Relaxed structures from a DFT study of the reaction SiH4* + Cl* → SiH3* + HCl* on Ru/Si-terminated CsCl-type RuSi(110) precovered with 7.2 Cl per nm²

They can include metastable forms and reference structures, such as a clean host or a free molecule. Learned potentials proposed many of the starting structures, and made any amorphous part.

A slab (Cl7Ru32Si32), relaxed in rev-vdW-DF2 with the first 32 atoms held:
71
Lattice="10.1525 0 0 -3.3842 9.5719 0 0 0 22.5" pbc="T T F"
Ru 0.846 1.196 6
Si 3.384 1.196 6
Ru 5.922 1.196 6
Si 8.46 1.196 6
Si 0 3.59 6
Ru 2.538 3.59 6
Si 5.076 3.59 6
Ru 7.614 3.59 6
Ru -0.846 5.982 6
Si 1.692 5.982 6
Ru 4.23 5.982 6
Si 6.768 5.982 6
Si -1.692 8.375 6
Ru 0.846 8.375 6
Si 3.384 8.375 6
Ru 5.922 8.375 6
Si 0 0 8.072
Ru 2.538 0 8.072
Si 5.076 0 8.072
Ru 7.614 0 8.072
Ru -0.846 2.393 8.072
Si 1.692 2.393 8.072
Ru 4.23 2.393 8.072
Si 6.768 2.393 8.072
Si -1.692 4.786 8.072
Ru 0.846 4.786 8.072
Si 3.384 4.786 8.072
Ru 5.922 4.786 8.072
Ru -2.538 7.179 8.072
Si 0 7.179 8.072
Ru 2.538 7.179 8.072
Si 5.076 7.179 8.072
Ru 0.868 1.226 10.031
Ru 5.935 1.18 10.043
Ru 7.635 3.62 10.031
Ru 5.903 8.382 10.042
Si -0.018 3.563 10.143
Ru 2.577 3.602 10.1
Ru -0.847 6.023 10.101
Ru 4.231 5.992 10.1
Ru 0.855 8.379 10.1
Si 3.413 1.209 10.174
Si 8.444 1.173 10.208
Si 5.133 3.578 10.206
Si 1.684 5.971 10.186
Si 6.77 6.014 10.174
Si -1.723 8.425 10.206
Si 3.378 8.366 10.198
Ru 2.503 0.104 12.124
Ru 9.248 2.31 12.126
Ru 4.34 2.406 12.112
Ru 0.792 4.708 12.087
Ru 6.031 4.788 12.124
Ru -2.564 7.288 12.112
Si 1.597 2.337 12.155
Si 8.44 4.677 12.155
Ru 2.536 7.174 12.206
Ru 4.163 9.475 12.224
Si 5.002 0.042 12.322
Si 3.302 4.761 12.322
Si 0.004 7.091 12.322
Si 5.14 7.122 12.322
Si 6.755 2.317 12.855
Si 6.702 9.535 12.855
Cl 3.756 0.057 14.304
Cl 3.364 3.532 14.273
Cl 5.57 5.954 14.305
Cl -1.177 6.741 14.272
Cl 3.359 8.341 14.328
Cl 6.924 2.436 14.95
Cl -0.012 0.161 14.95
